Simulation summary

Crystal, Theory, Remark, Result
a-(B₂O₃)₀.₂₆₆(ZnO)₀.₅₀₆(SiO₂)₀.₂₂₈, r2SCAN+rVV10, a learned potential made the glass, phonon heat capacity C_v(500 K) in the harmonic approximation 0.813 J g⁻¹ K⁻¹; phonon heat capacity C_v(600 K) in the harmonic approximation 0.864 J g⁻¹ K⁻¹
a-As₃₉Te₃₃Se₂₈, r2SCAN+rVV10, a learned potential made the glass, phonon heat capacity C_v(100 K) in the harmonic approximation 0.200 J g⁻¹ K⁻¹; phonon heat capacity C_v(150 K) in the harmonic approximation 0.231 J g⁻¹ K⁻¹; phonon heat capacity C_v(200 K) in the harmonic approximation 0.245 J g⁻¹ K⁻¹; phonon heat capacity C_v(250 K) in the harmonic approximation 0.252 J g⁻¹ K⁻¹; phonon heat capacity C_v(300 K) in the harmonic approximation 0.257 J g⁻¹ K⁻¹; phonon heat capacity C_v(400 K) in the harmonic approximation 0.261 J g⁻¹ K⁻¹